Calculated properties

r2SCAN predicts that orthorhombic B3AlP3As (space group Amm2, orthorhombic) has a ΔHf of -0.16 eV atom⁻¹.

PBEsol gives orthorhombic Sc3CuGaAl2Ge2 (space group Amm2, orthorhombic) a softest optical mode frequency at q = 0 (negative if unstable) of 123.2 cm-1, an electron-phonon interaction constant lambda of 0.371 and an average distance an electron travels between collisions at 300 K of 5.647 nm.

HISS gives cubic TiV2Ru (space group F-43m, cubic) a N(E) within ~0.2 eV of EF of 0.966 states/eV per atom and an average band velocity magnitude at EF of 4.313 10⁵ m/s.

MACE-MPA-0 (machine-learned potential) gives monoclinic PbP2O6 (space group C2/m, monoclinic) (remark: without LO-TO splitting) a highest phonon wavenumber at q = 0 (without LO–TO splitting) of 1190 cm-1.